Crystal  Space group  Case  Method  Result
α-Al2O3  -  vanadium incorporated on the Al sublattice, charge 0, spin 1, about C3 symmetry, nucleus: Al with 6 O at 1.85 to 1.97 Å, 3.52 Å from the atom with the most spin, mean of 6 alike  HSE06  quadrupole coupling constant CQ(²⁷Al) 2.26 MHz; electric field gradient asymmetry parameter 0.82; net unpaired spin inside the atomic Voronoi polyhedron 0.002 electrons; s-orbital spin population in the atom's PAW sphere 0.001 electrons; spin-up minus spin-down p occupation in the atom's PAW sphere 0.001 electrons
wurtzite AlN  P63mc  Ge on Al's site next to Hf on Al's site, charge -1, spin 1/2, about Cs symmetry, nucleus: Al with 4 N at 1.87 to 1.90 Å, 3.01 Å from the atom with the most spin, mean of 2 alike  PBEsol on HSE06 geometries  quadrupole coupling constant CQ(²⁷Al) -2.95 MHz; net unpaired spin inside the atomic Voronoi polyhedron 0.034 electrons